r²SCAN+rVV10 run on HfAl2O5 (amorphous), reaction Hf-O + H2 → Hf-H + H-O of one molecule with one Hf-O bond, at one 2.09 Å Hf–O bond chosen for a low-energy transition state, attacked Hf bonded to 6 O, leaving O bonded to 2 Al and 1 Hf at 99° and 111° to that bond, in the product (remark: a learned potential made the glass; other bonds change too; the attacked bond doesn't fully break) finished: q_Bader(attacked Hf) = 2.63 e, partial charge (Bader) on the leaving O = -1.46 e, Bader charge on the attacking H atom of the molecule = -0.71 e, transferred-H Bader charge = 0.62 e